Q: What does GGA-PBEsol give for Pb3Zn2S2Te3 in Cm?
A: The volume is 29.6 Å³/atom.

Task: estimate the r²SCAN result for Br substituting for Te in BeTe in F-43m (1 in 27) (remark: doubtful).
Answer: substitution energy 1.58 eV

Task: estimate the GAM result for AgCr2CuSe8Sn2 in Imm2, No. 44.
Answer: volume 25.3 Å³/atom

Q: What does HSE06 give for BiC2SnY4 in P-6m2, No. 187?
A: The calculated band gap is 0.00 eV.

Q: What does optB88-vdW give for a (110) slab of HfScZn2 in P4/mmm, No. 123 (6.9 Å thin film) (remark: doubtful: it includes the strain energy of another functional's geometry)?
A: The surface energy is 1.77 J/m2.

Q: What does WC give for Cs substituting for Rb in RbPO2H2 in Pnma (25% Cs)?
A: The calculated widest gap near the Fermi level is 5.134 eV and the calculated gap between filled and empty levels is 5.134 eV.

Task: estimate the r²SCAN+rVV10 result for K3O9PbTa2 in P-3m1, No. 164.
Answer: density of states within about 0.4 eV of the Fermi level 0.454 states/eV per atom

Q: What does HSE06 give for a (001) film of TiNiCu2 (about 10 Å thick ({001} on the underlying tetragonal axes), with Co for the outermost Cu)?
A: The density of states within about 0.2 eV of the Fermi level is 0.435 states/eV per atom.

Task: estimate the GGA-PBEsol result for a neutral B-on-Fe antisite (3-fold site) in Fe12B5Si in Immm (36-atom cell, from the pure elements) (remark: doubtful: the run may have ended in a false, metastable or unconverged electronic or spin state).
Answer: defect formation energy 1.35 eV

Task: estimate the optPBE-vdW result for GaMg2N4Sb in Pmc2_1, No. 26 (remark: doubtful).
Answer: hole mass (harmonic mean over directions) 1.540 m_e

Q: What does r²SCAN give for hafnium on the zirconium site (14-fold site) in FeSb2Zr6 in P31m, No. 157 (site fraction 1/18)?
A: The density of states within about 0.4 eV of the Fermi level is 0.906 states/eV per atom.

Q: What does GGA-PBEsol give for Mo5Ta4 in I4/mmm, No. 139?
A: The bulk modulus is 248 GPa.

Task: estimate the HSE06 result for Cl substituting for S (3-fold site) in AgPbAsS3 in P21/c (1 in 12) (remark: doubtful: a missing or small moment may come from starting with too little spin, or none).
Answer: calculated widest gap near the Fermi level 0.564 eV, calculated gap between filled and empty levels 0.000 eV, net spin moment of the cell 0.000 μB and largest spin moment on one atom 0.000 μB

Task: estimate the HSE06 result for a (110) slab of Cs2H6NaSc in Fm-3m, No. 225 (12.5 Å thin film).
Answer: distance between the film's outermost nuclei 11.96 Å and shortest distance between two atoms 1.923 Å

Task: estimate the HSE06 result for a neutral silicon vacancy (next to 3 Au) in AuCuSi2Y2 in P-6m2, No. 187 (24-atom host supercell, chemical potentials taken from the elemental phases) (remark: doubtful: it includes the strain energy of another functional's geometry).
Answer: defect formation energy 1.99 eV

Task: estimate the GGA-PBEsol result for a (11-20) slab of AsN2SZr4 in P-6m2, No. 187 (5.1 Å thin film).
Answer: work function 3.53 eV